When orthorhombic InAlBa3O6 (space group No. 63) is calculated with MACE-MPA-0 (machine-learned potential), the energy of formation is -2.58 eV per atom. We ran PET-OMat-S (machine-learned potential) on Hf6CoPd2 (space group Amm2) and found that its energy of formation is -0.37 eV per atom. When hexagonal Ag3Cu (space group No. 194) is calculated with SCAN (remark: doubtful: it includes the strain energy of another functional's geometry), the energy of formation is 0.09 eV per atom. We ran vdW-DF-C09 on monoclinic MoCu2O5 (space group No. 12) (remark: doubtful: it includes the strain energy of another functional's geometry) and found that its energy of formation is -1.33 eV per atom. When Fe2Co3Ge (space group P-3m1) is calculated with r²SCAN (remark: doubtful: it includes the strain energy of another functional's geometry), the energy of formation is -0.21 eV per atom. We ran GGA-PBEsol on monoclinic Cd8Mg2S6TeSe3 (space group No. 6) and found that its energy of formation is -0.69 eV per atom. We ran r²SCAN on a 2D sheet of monoclinic Pt2VS4Te2 (space group No. 12) (1L) (remark: doubtful: it includes the strain energy of another functional's geometry) and found that its energy of formation is -0.47 eV per atom. When a 2D sheet of monoclinic MoW3S4Te4 (space group No. 8) (1L) is calculated with r2SCAN+rVV10, the energy of formation is -0.49 eV per atom.